First-principles data

crystal; system; functional; remark; E(parent bulk) − E(monoclinic P21/c bulk) [meV per cation]
t-HfO2 (112) slab in vacuum (P42/nmc, 10 cation layers); indexed on a 3.6 × 3.6 × 5.2 Å cell, bare; r2SCAN+rVV10; not checked against measurements; 127.8